Q: What does r²SCAN give for a Ga atom (bonded to 5 O; 2.74 Å from the defect) at interstitial H (charge -1; as a hydroxyl; nearest metals Ga at 2.4 Å, Ga at 2.5 Å, Ga at 2.7 Å, Ga at 2.8 Å and In at 3.2 Å) in amorphous In-Ga oxide (In:Ga = 1:2) (remark: not checked against measurements; a learned potential made the glass; it may ionize in a larger cell; metals trap two of the electrons, and in HSE06 such forms are almost never as stable as charge +1; without the cell's charged background, about 0.2 eV higher per unit of positive charge; with the core hole its sign may differ)?
A: The initial-state ΔBE(Ga 1s) vs. the Ga mean in the defect-free film is -0.02 eV and the initial-state Ga 1s core-level binding energy shift relative to the same atom in the defect-free structure is 0.11 eV.

Q: What does r²SCAN give for a Ga atom (bonded to 4 O; 1.93 Å from the defect) at an O vacancy (charge +2; the missing O was bonded to 1 In, 2 Ga and 1 Zn; nearest metals Ga at 1.9 Å, Zn at 2.2 Å, In at 2.3 Å, Ga at 2.4 Å and Ga at 3.5 Å) in amorphous oxide with a metal composition of In:Ga:Zn = 1:4:1 (remark: not checked against measurements; a learned potential made the glass; includes a lasting rearrangement of the glass; without the cell's charged background, about 0.2 eV higher per unit of positive charge; with the core hole its sign may differ)?
A: The initial-state ΔBE(Ga 1s) vs. the Ga mean in the defect-free film is 0.10 eV and the initial-state Ga 1s core-level binding energy shift relative to the same atom in the defect-free structure is 0.11 eV.

Task: estimate the r²SCAN result for a Ga atom (with a share of the trapped electrons; neighbours O at 1.94, 1.96 and 1.98 Å; nearest metal Ga at 2.87 Å; 1.65 Å from the defect) at an O vacancy (charge 0; the missing O was bonded to 3 Ga; nearest metals Ga at 1.6 Å, Ga at 1.7 Å, Ga at 2.1 Å, Zn at 2.8 Å and Ga at 3.0 Å) in amorphous GaZnO_x (Ga/Zn = 5/1) (remark: not checked against measurements; a learned potential made the glass; with the core hole its sign may differ).
Answer: initial-state ΔBE(Ga 1s) vs. the Ga mean in the defect-free film -0.24 eV and initial-state Ga 1s core-level binding energy shift relative to the same atom in the defect-free structure -0.23 eV

Q: What does r²SCAN give for a Ga atom (bonded to 4 O; to 5 O without the defect; 2.20 Å from the defect) at an O vacancy holding two H (charge +2; as one H on metal and a hydroxyl; the missing O was bonded to 3 Ga; nearest metals Ga at 1.8 Å, Ga at 1.8 Å, Ga at 2.3 Å, Ga at 2.9 Å and Ga at 3.3 Å) in amorphous form of Ga2O3 (remark: not checked against measurements; a learned potential made the glass; without the cell's charged background, about 0.2 eV higher per unit of positive charge; with the core hole its sign may differ)?
A: The initial-state ΔBE(Ga 1s) vs. the Ga mean in the defect-free film is 0.19 eV and the initial-state Ga 1s core-level binding energy shift relative to the same atom in the defect-free structure is 0.32 eV.

Task: estimate the r²SCAN result for a Ga atom (with a share of the trapped electrons; neighbours O at 1.89, 1.91 and 1.97 Å; nearest metal Ga at 2.53 Å; 3.12 Å from the defect) at an O vacancy holding one H (charge -1; as H on metal; the missing O was bonded to 2 Ga and 1 Zn; nearest metals Ga at 1.8 Å, Ga at 1.9 Å, Ga at 3.1 Å, Ga at 3.1 Å and Zn at 3.3 Å) in amorphous Ga-Zn oxide (Ga:Zn = 2:1) (remark: not checked against measurements; a learned potential made the glass; metals trap two of the electrons; without the cell's charged background, about 0.2 eV higher per unit of positive charge; with the core hole its sign may differ).
Answer: initial-state ΔBE(Ga 1s) vs. the Ga mean in the defect-free film 0.07 eV and initial-state Ga 1s core-level binding energy shift relative to the same atom in the defect-free structure 0.14 eV